Task: estimate the r²SCAN result for VSi₂ (vanadium silicide) in P6₂22 (C40 structure, in tension along [10-10], other stresses relaxed).
Answer: elastic strain energy per atom under a tensile strain of 15% 203.4 meV atom⁻¹, elastic strain energy per atom under a tensile strain of 17.5% 252.9 meV atom⁻¹ and elastic strain energy per atom under a tensile strain of 20% 299.2 meV atom⁻¹

Q: What does rev-vdW-DF2 give for (CH₃)₃CNH₂* on CO-precovered Ir(111), 7.8 CO nm⁻² (1.03 nm² cell) (remark: the layer rearranges into a higher form than its reference, and a lower one may exist)?
A: The net Bader charge of the adsorbate is 0.29 e, the Δφ on adsorption is -0.97 eV and the highest adsorbate normal-mode frequency (harmonic approximation) is 3337 cm-1.

Q: What does PW6B95-D3(BJ)//ωB97X-D3(BJ) give for the pre-reaction complex of the gas-phase protolysis VCl₄ + CH₃OH → V(CH₃O)Cl₃ + HCl (doublet) (remark: not checked against measurements)?
A: The ΔH(298 K) relative to separated reactants is -45.5 kJ/mol.

Task: estimate the harmonic transition-state theory on rev-vdW-DF2 result for the elementary step *SiCl₃I → *SiCl₃ + *I on the Ni/Si-terminated (010) facet of NiSi in the cell setting with b < a < c (remark: this method missed its lab check on barriers).
Answer: lg(k_fwd/s⁻¹) at 200 °C 9.5, lg(k_fwd/s⁻¹) at 300 °C 10.0, lg(k_fwd/s⁻¹) at 400 °C 10.4, log10 of the reverse rate constant in s⁻¹ at 300 °C, per site at unit coverages -2.6 and base-10 logarithm of the reactive sticking coefficient at 300 °C -1.6

Task: estimate the RPBE ΔSCF on r2SCAN+rVV10 geometries result for an O atom (in C5MoO5; bonded to C; O-C 1.16 Å; one of 3 alike) of reacted Mo(CO)6 (split into C5MoO5 (on Pt) and CO (on Pt)) on clean Pt(111) surface (coverage 0.94 per nm²) (remark: not checked against measurements; other products may be lower).
Answer: core-level shift (CLS) of O 1s, after addition of the surface's pre-adsorption work function, with respect to O bound to C in the free hexacarbonylmolybdenum(0) molecule -3.05 eV

Q: What does LAK on r2SCAN geometries give for an O atom (bonded to 3 In and 1 Zn; 3.72 Å from the defect) at an O vacancy (charge +2; the missing O was bonded to 3 In and 1 Zn; nearest metals Zn at 2.1 Å, In at 2.4 Å, In at 2.5 Å, In at 3.0 Å and Zn at 3.7 Å) in amorphous indium zinc oxide with an atomic In:Zn ratio of 2:1 (remark: such values missed their lab check; a learned potential made the glass; includes a lasting rearrangement of the glass)?
A: The NQCC C_Q for ¹⁷O is 4.26 MHz.

Task: estimate the rev-vdW-DF2 + harmonic transition-state theory result for near-surface N out-diffusion in Ti(0001) (1.9 N atoms/nm², from its most stable site 2.15 to 4.3 Å deep to that up to 2.15 Å deep) (remark: this method missed its lab check; magnetic, but relaxed without spin).
Answer: log10 of the rate coefficient in 1/s at 200 °C -9.2, log10 of the rate coefficient in 1/s at 300 °C -5.3 and log10 of the rate coefficient in 1/s at 400 °C -2.6

Q: What does PBEsol on r2SCAN geometries give for one impact of a neutral 50 eV Ar atom on Cl/Si₀.₅Ge₀.₅(100)-(2×1) at a coverage of 1 Cl per dimer atom (incident at 75° from the normal, on a line that passes 1.96 Å from Cl 2.0 Å above the top and 1.78 Å from Cl 1.9 Å above the top, slab at 0 K, at the moment of the greatest force on the projectile) (remark: not checked against measurements; one trajectory, not a mean)?
A: The PE vs. resting slab + distant projectile is 2.54 eV.

Q: What does RPBE on r2SCAN+rVV10 geometries give for an MFM capacitor at V = 0 (film: Pca21 ZrO₂ (001), both electrodes: W (110)) (8 cation planes thick, bcc W strained to fit the film, abrupt single-domain model, polarization counted from cubic fluorite, with 1/2 F added for each outermost cation at its top interface, polarized away from the top interface) (remark: not checked against measurements; includes any change in the interface's reconstruction)?
A: The energy change from the stoichiometric interface (relative to F2 at 0 K, uncorrected) is -3.38 eV per F added.

Task: estimate the LAK on r2SCAN geometries result for an In atom (bonded to 5 O; 2.86 Å from the defect) at interstitial H (charge +1; as a hydroxyl; nearest metals Zn at 2.2 Å, Zn at 2.6 Å, Ga at 2.7 Å, Ga at 2.8 Å and In at 2.9 Å) in amorphous 1:2:1 indium-gallium-zinc oxide (remark: such values missed their lab check, which had only other elements; a learned potential made the glass; the sign means little, as η is near 1).
Answer: ¹¹⁵In nuclear quadrupole coupling constant (C_Q) 305 MHz

Task: estimate the r²SCAN result for an O atom (bonded to 1 Ga and 2 Zn; 3.63 Å from the defect) at interstitial H (charge -1; as a hydroxyl; nearest metals Zn at 2.4 Å, Zn at 2.4 Å, In at 2.6 Å, In at 2.7 Å and Ga at 3.1 Å) in amorphous 5:1:6 indium-gallium-zinc oxide (remark: such values missed their lab check; a learned potential made the glass; it may ionize in a larger cell; metals trap two of the electrons, and in HSE06 such forms are almost never as stable as charge +1).
Answer: NQCC C_Q for ¹⁷O 4.34 MHz and asymmetry parameter of the nuclear quadrupole interaction 0.63

Task: estimate the rev-vdW-DF2 result for an ordered monolayer of the amine C18H39N (R-NH2 → RNH2*, R = octadecyl) on bare GaN(10-10) (3.04 molecules per nm², 1 per cell) (remark: this kind of calculation missed its lab check; protons moved, so the layer isn't quite the equation's product).
Answer: monolayer height, measured from the uncoated surface's highest atom to the molecules' highest atom with H omitted 13.9 angstrom

Q: What does ωB97X-D3(BJ) give for Zr(OH)₂F₂ + H₂O → Zr(OH)₃F + HF (gas-phase protonolysis)?
A: The reacting Zr-F bond length in reactant 1 is 1.92 angstrom, the BO_Mayer(Zr–F) of the reacting bond in reactant 1 is 0.88, the Hirshfeld charge of Zr in the first reactant is 0.96 e, the separation between the H and O atoms of the second reactant's reacting bond is 0.96 angstrom and the Mayer bond order (MBO) of the reactive H–O bond in the second reactant is 1.00.

Q: What does r2SCAN on HSE06 geometries give for an yttrium-on-hafnium substitution (Y_{Hf}) in ferroelectric orthorhombic HfO₂ (charge +1, spin 1, about C1 symmetry, nucleus: O with 3 Hf at 2.06 to 2.30 Å and 1 O at 2.32 Å, 2.81 Å from the atom with the most spin) (remark: a lower, rearranged state exists; the defect's images may have set the spin's place; the electron may be partly the host's own; in a test radical the isotropic part was over 25% off the all-electron value)?
A: The isotropic hyperfine parameter a for ¹⁷O is -29.8 MHz and the anisotropic part b of the ¹⁷O hyperfine interaction (A∥ = a_iso + 2b) is -28.9 MHz.

Task: estimate the LAK with a full core hole on r2SCAN geometries result for an O atom (neighbours Ga at 1.84 Å (which has 4 O), Ga at 1.88 Å (4 O), Zn at 2.00 Å (5 O)) in amorphous 3:2:1 indium-gallium-zinc oxide (defect-free, quenched sample 8, 1 eV broadening, energy scale calibrated to ZnO's measured peak) (remark: such values missed their lab check; a learned potential made the glass).
Answer: photon energy at which the O K-edge absorption cross section first reaches 0.25 Mb 532.60 eV, centre of gravity of the oxygen K-edge X-ray absorption spectrum over 528–548 eV 538.68 eV, X-ray absorption peak energy Ep (O K edge, 1st of 3 peaks) 534.5 eV, energy of the 2nd of 3 maxima in the oxygen K-edge X-ray absorption spectrum 537.6 eV and energy of the 3rd of 3 peaks in the O K-edge XAS spectrum 542.6 eV

Q: What does r²SCAN give for near-interfacial V_N (F added) in Si₂N₂O/Si(001) (0.2 Å into the Si from interface 1) (remark: one site in one model; one charge is only metastable; the same calculation in HSE06 missed its lab check)?
A: The +2/+1 trap level above the silicon valence band edge is -0.14 eV, the +2/0 trap level above the silicon valence band edge is -0.14 eV, the +1/0 trap level above the silicon valence band edge is -0.15 eV and the 0/-1 trap level above the silicon valence band edge is 1.46 eV.

Q: What does r²SCAN give for an O atom (bonded to 3 Ga; 3.18 Å from the defect) at interstitial H (charge -1; as a hydroxyl; nearest metals Ga at 2.3 Å, Ga at 2.4 Å, Ga at 2.6 Å, Zn at 2.7 Å and Ga at 3.1 Å) in amorphous gallium zinc oxide with an atomic Ga:Zn ratio of 5:1 (remark: such values missed their lab check; a learned potential made the glass; metals trap two of the electrons)?
A: The NQCC C_Q for ¹⁷O is 5.66 MHz and the asymmetry parameter of the nuclear quadrupole interaction is 0.47.

Task: estimate the GGA-PBEsol result for hexagonal ZnO (layered, basal planes fixed flat) with 4.17% Li cation-site occupancy and a compensating O-site vacancy fraction of 2.08% (stress-free, one quasi-random Zn46Li2O47 cell) (remark: not checked against measurements).
Answer: lattice constant a 3.420 angstrom and unit-cell parameter c 4.450 angstrom

Task: estimate the r²SCAN result for a Ga atom (bonded to 4 O; 3.09 Å from the defect) at interstitial H (charge +1; as a hydroxyl; nearest metals Ga at 2.3 Å, Zn at 2.5 Å, Zn at 2.5 Å, Ga at 2.9 Å and Ga at 3.1 Å) in amorphous gallium zinc oxide with an atomic Ga:Zn ratio of 2:1 (remark: not checked against measurements; a learned potential made the glass; without the cell's charged background, about 0.2 eV higher per unit of positive charge; with the core hole its sign may differ).
Answer: Ga 1s XPS binding energy shift (initial-state approximation) referenced to the mean of all Ga sites in the defect-free film 0.40 eV and defect-induced initial-state shift in the Ga 1s binding energy of the same atom 0.06 eV

Task: estimate the r2SCAN+rVV10 with HSE06 band edges result for a rhodium-on-molybdenum substitution (Rh_{Mo}) in 3R-MoS₂.
Answer: maximum stable charge state, q_max 1 e

Q: What does LC-ωPBE-D3(BJ)/SMD//B3LYP-D4 give for hydrolytic cleavage of the aluminum–nitrogen bond of the AlN model compound Al(OH)F(H₂O)-NHAl(OH)₂(H₂O) by H2O in an aqueous medium (3 further explicit waters, in pure water, hydrolysis) (remark: this method missed its lab check; the metal has fewer neighbors than in many solids, so may react far more easily than its film; the metal may hold too few waters; ωB97M-V's barriers on metals are below measured ones; forms with a further bridge, which can be much lower, were left out)?
A: The Δ‡G at 25 °C (greatest increase from the reactants or any preceding local minimum) is 55.7 kJ/mol and the log10(k_Eyring/s⁻¹) per bond at 25 °C in pure water is 3.0.

Task: estimate the HSE06-D3(BJ)//r2SCAN+rVV10 result for the etch step (*Ge)2GeI2 + I(g) → (*Ge)GeI3 + *Ge• (I• breaking the Ge-Ge back bond; once the site has reacted with 1 HI) on (2×1) Ge(100) with H on every dimer atom, one each (1.28 nm² cell) (remark: this method missed its lab check on barriers; a structure isn't fully relaxed; its electronic state is in doubt; semilocal DFT tends to lower or remove radicals' barriers; the saddle may be that of another motion).
Answer: intrinsic activation energy (relative to the adsorbed reactant) 0.15 eV, activation barrier in the reverse direction 0.31 eV and overall activation energy, taken as the largest climb from any state to a later one 0.15 eV

Q: What does r2SCAN with HSE06 band edges give for a lithium-on-aluminum substitution (Li_{Al}) in InAl₃P₄ (indium aluminum phosphide) in P4̄3m (an ordered alloy, in the growth that favours it most, with chemical potentials relative to the elements of -1.19 eV for Li and -1.38 eV for Al) (remark: not checked against measurements)?
A: The energy of formation for net charge +3 with the electron chemical potential at the VBM is 2.27 eV, the energy of formation for net charge +2 with the electron chemical potential at the VBM is 2.33 eV, the energy of formation for net charge +1 with the electron chemical potential at the VBM is 2.76 eV, the energy of formation for net charge 0 with the electron chemical potential at the VBM is 2.60 eV, the energy of formation for net charge -2 with the electron chemical potential at the VBM is 4.14 eV and the formation energy for EF in the middle of the band gap is 1.74 eV.

Task: estimate the GGA-PBEsol result for a carbon–vacancy defect pair (C_{O}–Va_{O}) in α-quartz GeO₂ (in the lowest form on its migration path) (remark: a rival form or path lies close; not checked against measurements).
Answer: Ω_rel at q = 0 -2.7 Å^3